| compound | space group | case | theory | remark | lattice thermal conductivity κ_L at 200 K [W/(m·K)] | lattice thermal conductivity κ_L at 400 K [W/(m·K)] | lattice thermal conductivity κ_L at 600 K [W/(m·K)] |
|---|---|---|---|---|---|---|---|
| 4H-SiC | P63mc | Er on C's site, 4H polytype, quasi-cubic (k) C site, charge +2, 1 unpaired electron, Er relaxed off the site, no free-carrier scattering, 1e20 defects/cm³, averaged over directions | PBEsol (partly with r2SCAN force constants) + T-matrix and Boltzmann transport | the same calculation in r2SCAN missed its lab check on dopants that give free carriers; the defect's scattering is probably a little low; leaves out scattering by the defect's spin or reorientation; from a small supercell, whose images affect the defect strongly | 103 | 65.8 | 52.2 |